Crystal; Symmetry; System; Method; Result
CaMn2O5; Pmmn, #59; ε_[001] = +3%, uniaxial; HSE06 hybrid DFT; computed VBM–CBM gap 1.98 eV
TaRu5Si4; P4/mmm, #123; -; MACE-MPA-0 (machine-learned potential); volume per atom 13.3 Å^3/atom